First-principles data

Cu (111), bare, reaction [C12H28NSi]* + HfCl4 → Cl* + [C12H28NSi]HfCl3* at a full inhibitor layer of (dimethylamino)dimethyl(octyl)silane (bound by SiMe2(nOct)(NMe2) → SiC12H28N* + ½ H2; 1.3 per nm²), 1.48 nm² cell; r²SCAN+rVV10 (remark: not checked against measurements); apparent barrier (transition state vs. separated reactants) 0.69 eV; energy barrier with respect to the adsorbed state 1.13 eV; reaction energy from the separated reactants to the adsorbed products 0.36 eV
amorphous SiO2 with 4.1 OH per nm², reaction [CH3O3S]* + Ru(tmm)(CO)3 → [CH3O3S]Ru(tmm)(CO)2* + CO (Ru(tmm)(CO)3 = tricarbonyl(trimethylenemethane)ruthenium) at a full inhibitor layer of methanesulfonic acid (bound by MeSO3H + OH* → CH3SO3* + H2O; 3.4 per nm²), less one molecule per cell,, 1.45 nm² cell; ωB97M-V//r²SCAN+rVV10 (remark: not checked against measurements; an unconfirmed saddle; one patch of a glass that a learned potential made; the slab has a lower form); apparent barrier (transition state vs. separated reactants) 1.01 eV; energy barrier with respect to the adsorbed state 1.88 eV
bare Ru(0001), reaction HfCp(OMe)3 → Hf(C5H5)(OMe)2* + OMe* (HfCp(OMe)3 = (cyclopentadienyl)trimethoxohafnium) at a full inhibitor layer of bis(dimethylamino)dimethylsilane (bound by SiMe2(NMe2)2 → SiC6H17N2* + ½ H2; 1.9 per nm²), 1.57 nm² cell; optB88-vdW//r²SCAN+rVV10 (remark: not checked against measurements; the inhibitors move aside, over an unknown barrier); apparent barrier (transition state vs. separated reactants) 1.67 eV; energy barrier with respect to the adsorbed state 2.58 eV; increase in TS energy caused by the inhibitor, relative to the uninhibited surface, each at its best site 3.60 eV; reaction energy from the separated reactants to the adsorbed products 0.88 eV
OH- and NH-terminated β-Si$_{3}$N$_{4}$(0001) (6.0 OH/nm², 6.0 NH/nm²), reaction O-H* + Ru(EtCp)2 → O-Ru(EtCp)* + EtCpH (Ru(EtCp)2 = bis(ethylcyclopentadienyl)ruthenium) at a full inhibitor layer of bis(dimethylamino)dimethylsilane (bound by SiMe2(NMe2)2 + H* → SiC4H12N* + C2H7N; 2.0 per nm²), 1.50 nm² cell; optB88-vdW//r²SCAN+rVV10 (remark: not checked against measurements; from a constrained structure, not a true saddle; the slab has a lower form); apparent barrier (transition state vs. separated reactants) 3.29 eV; energy barrier with respect to the adsorbed state 4.09 eV; increase in TS energy caused by the inhibitor, relative to the uninhibited surface, each at its best site 2.77 eV
Mo (110), bare, reaction Ru(tmm)(CO)3 → Ru(tmm)(CO)2* + CO* (Ru(tmm)(CO)3 = tricarbonyl(trimethylenemethane)ruthenium) at a full inhibitor layer of butanethiol (bound by BuSH → C4H9S* + ½ H2; 5.9 per nm²), 1.54 nm² cell; r²SCAN+rVV10 (remark: not checked against measurements; from a constrained structure, not a true saddle; the inhibitors move aside, over an unknown barrier); apparent barrier (transition state vs. separated reactants) 2.89 eV; energy barrier with respect to the adsorbed state 3.27 eV; increase in TS energy caused by the inhibitor, relative to the uninhibited surface, each at its best site 8.24 eV
Co (0001), bare, reaction CoCp2 → C10H9Co* + H* (by C-H scission; CoCp2 = bis(cyclopentadienyl)cobalt) at a full inhibitor layer of acetylacetone (enol) (bound by Hacac → C5H7O2* + ½ H2; 2.7 per nm²), 1.47 nm² cell; optB88-vdW//r²SCAN+rVV10 (remark: not checked against measurements; the inhibitors move aside, over an unknown barrier); apparent barrier (transition state vs. separated reactants) 1.73 eV; energy barrier with respect to the adsorbed state 2.50 eV; increase in TS energy caused by the inhibitor, relative to the uninhibited surface, each at its best site 2.75 eV
amorphous SiCN:H with a hydrogen content of 39 at.% (simulation cell Si$_{36}$N$_{22}$C$_{28}$H$_{54}$), reaction Si-CH3 + H2S → Si-SH + CH4 of one molecule with one Si-CH3 bond, at one 1.86 Å bond picked as typical, with the attacked Si bonded to 2 N and 2 C, and the leaving C to 3 H and 1 Si at angles of 110°, 111° and 112° to the bond; rev-vdW-DF2 on r²SCAN+rVV10 geometries (remark: barely checked against measurements; the glass is a bond-switching model; probably about 0.2 eV too low, to judge by coupled cluster on molecules); E$_{TS}$ (vs. free gas + empty glass) 2.02 eV; activation energy E$_{a}$ from the lowest-energy pre-reaction state at the bond 2.20 eV
clean (100) surface of TiN, reaction [C5H9O2]* + Ru(EtCp)2 → EtCp* + [C5H9O2]Ru(EtCp)* (Ru(EtCp)2 = bis(ethylcyclopentadienyl)ruthenium) at a full inhibitor layer of pivalic acid (bound by tBuCOOH → C5H9O2* + ½ H2; 3.9 per nm²), 1.78 nm² cell; rev-vdW-DF2//r²SCAN+rVV10 (remark: not checked against measurements; from a constrained structure, not a true saddle; the reference layer relaxed to a lower form); apparent barrier (transition state vs. separated reactants) 10.03 eV
bare W(110), reaction HfCl4 → HfCl3* + Cl* at a full inhibitor layer of C6H6 (bound by C6H6 → C6H5* + ½ H2; 2.7 per nm²), less one molecule per cell,, 1.48 nm² cell; rev-vdW-DF2//r²SCAN+rVV10 (remark: not checked against measurements; from a constrained structure, not a true saddle); apparent barrier (transition state vs. separated reactants) -2.46 eV; increase in TS energy caused by the inhibitor, relative to the uninhibited surface, each at its best site 0.16 eV
amorphous HfO$_{2}$ with 6.7×10¹⁴ OH/cm², reaction O-H* + Ru(tmm)(CO)3 → O-Ru(CO)3(tmm·H)* (Ru(tmm)(CO)3 = tricarbonyl(trimethylenemethane)ruthenium) at a full inhibitor layer of butylphosphonic acid (bound by BuPO3H2 + OH* → PC4H10O3* + H2O; 3.3 per nm²), less one molecule per cell,, 1.19 nm² cell; rev-vdW-DF2//r²SCAN+rVV10 (remark: not checked against measurements; from a constrained structure, not a true saddle; one patch of a glass that a learned potential made; the true top may be higher); apparent barrier (transition state vs. separated reactants) 0.42 eV; energy barrier with respect to the adsorbed state 1.18 eV; increase in TS energy caused by the inhibitor, relative to the uninhibited surface, each at its best site -0.11 eV
a-SiOCN containing 11 at.% H (Si$_{40}$O$_{40}$N$_{18}$C$_{10}$H$_{14}$ cell), reaction Si-C + NH3 → Si-NH2 + H-C of one molecule with one Si-C bond, at one 1.98 Å bond picked for a low transition state and for a low product, with the attacked Si bonded to 2 O, 1 N and 1 C, and the leaving C to 2 H and 2 Si at angles of 97°, 109° and 140° to the bond; r²SCAN+rVV10 (remark: barely checked against measurements; the glass is a bond-switching model; probably about 0.2 eV too low, to judge by coupled cluster on molecules); E$_{TS}$ (vs. free gas + empty glass) 0.21 eV
amorphous Al$_{2}$O$_{3}$ with 7.2×10¹⁴ OH/cm², reaction O-H* + MoO2Br2 → O-MoO2Br* + HBr at a full inhibitor layer of bis(dimethylamino)dimethylsilane (bound by SiMe2(NMe2)2 + H* → SiC4H12N* + C2H7N; 1.8 per nm²), less one molecule per cell,, 1.11 nm² cell; rev-vdW-DF2//r²SCAN+rVV10 (remark: not checked against measurements; one patch of a glass that a learned potential made; the slab has a lower form); apparent barrier (transition state vs. separated reactants) -0.59 eV; energy barrier with respect to the adsorbed state 0.64 eV; increase in TS energy caused by the inhibitor, relative to the uninhibited surface, each at its best site 0.16 eV; reaction energy from the separated reactants to the adsorbed products -1.06 eV; E(separated products) − E(separated reactants) -0.72 eV
amorphous hydrogenated silicon carbide (a-SiC:H) containing 42 at.% hydrogen (Si$_{40}$C$_{44}$H$_{60}$ model), reaction Si-C + NH3 → Si-NH2 + H-C of one molecule with one Si-C bond, mean over 3 typical bonds; r²SCAN on r²SCAN+rVV10 geometries (remark: barely checked against measurements; the glass is a bond-switching model; probably about 0.2 eV too low, to judge by coupled cluster on molecules); E$_{TS}$ (vs. free gas + empty glass) 3.93 eV; activation energy E$_{a}$ from the lowest-energy pre-reaction state at the bond 3.18 eV
amorphous Ta$_{2}$O$_{5}$ with 4.7×10¹⁴ OH/cm², reaction [C4H9O3P]H* + Hf(NMe2)4 → [C4H9O3P]Hf(NMe2)3* + HNMe2 (Hf(NMe2)4 = tetrakis(dimethylamido)hafnium) at a full inhibitor layer of butylphosphonic acid (bound by BuPO3H2 + OH* → PC4H10O3* + H2O; 4.7 per nm²), 1.27 nm² cell; rev-vdW-DF2//r²SCAN+rVV10 (remark: not checked against measurements; an unconfirmed saddle; one patch of a glass that a learned potential made; the slab has a lower form); apparent barrier (transition state vs. separated reactants) 0.48 eV; energy barrier with respect to the adsorbed state 1.11 eV
hydroxylated monoclinic ZrO2(-111), with 4.5 bridging OH per nm², reaction [C5H13O2Si]* + Ru(tmm)(CO)3 → [C5H13O2Si]Ru(tmm)(CO)2* + CO (Ru(tmm)(CO)3 = tricarbonyl(trimethylenemethane)ruthenium) at a full inhibitor layer of trimethoxy(propyl)silane (bound by Si(nPr)(OMe)3 + H* → SiC5H13O2* + CH4O; 2.3 per nm²), less one molecule per cell,, 1.33 nm² cell; r²SCAN+rVV10 (remark: not checked against measurements; from a constrained structure, not a true saddle); apparent barrier (transition state vs. separated reactants) 2.50 eV; energy barrier with respect to the adsorbed state 3.60 eV
model Ru native oxide: disordered RuO$_{2}$ overlayer on Ru(0001), 3.8 OH per nm², reaction HfCl4 → HfCl3* + Cl* at a full inhibitor layer of aniline (bound by aniline + OH* → C6H6N* + H2O; 3.8 per nm²), 1.57 nm² cell; rev-vdW-DF2//r²SCAN+rVV10 (remark: not checked against measurements; its electronic state is in doubt; one patch of a glass that a learned potential made; the top may be a constrained point on the way into the layer); apparent barrier (transition state vs. separated reactants) 0.99 eV; increase in TS energy caused by the inhibitor, relative to the uninhibited surface, each at its best site 2.63 eV